r2SCAN with HSE06 band edges predicts that the H_i defect in lanthanum oxytelluride (space group I4/mmm) has an ε(+/-) − Ev of 1.05 eV and an Ec − ε(+/-) of 1.73 eV.